{"compound": "tetragonal Ga2Pt2FeMnTi2", "space_group": "P-4m2", "system": "Ag dopant on a Pt site (site 2 of 2), 1 in every 8 substituted", "method": "r²SCAN", "remark": "doubtful", "near-Fermi-level density of states (DOS, window half-width ≈ 0.4 eV) [states/eV per atom]": 0.681, "DOS spin polarization near EF [%]": -24.20, "total spin magnetic moment of the cell [μB]": 19.02, "maximum atom-resolved spin moment [μB]": 3.907}
{"compound": "hexagonal GaCuZr", "space_group": "P-6m2", "system": "neutral native Cu interstitial, 36 atoms per supercell", "method": "optPBE-vdW", "near-Fermi-level density of states (DOS, window half-width ≈ 0.4 eV) [states/eV per atom]": 0.475}